DFT results

- La3AgIn2Te8 in I-42d: r²SCAN volume 34.7 Å³/atom
- Be2GeSiN4 in Pmc21, (010) surface: r²SCAN γ_surf 1.28 J m⁻²
- Cs4ICl in R-3m: vdW-DF3-opt2 mass density 2.89 g/cc, decomposition energy ΔE_d (compound minus competing phases) 75 meV/atom, D(E_F) 0.44 per eV per atom
- ReTeS in F-43m: HSE calculated minimum vertical gap between the valence and conduction bands 1.17 eV
- BiScS3 in R3m: r²SCAN volume 24.5 Å³/atom
- ScWN3 in R-3: r²SCAN heat of formation -1.10 eV per atom
- K2NaAsSeS3 in Cm: r²SCAN mass density 2.72 g/cc, decomposition energy ΔE_d (compound minus competing phases) 7 meV/atom, cohesive energy 3.11 eV per atom
- TiMoRu2 in Fm-3m, (221) surface plane: GGA-PBEsol workfunction 4.32 eV